Calculated properties

At the SCAN+rVV10 level, PbS$_{2}$ (I4/mcm) shows a formation energy of -0.4 eV/atom.

At the rev-vdW-DF2 level, PAt$_{3}$ (R$\bar{3}$) shows a formation energy of -0.2 eV/atom.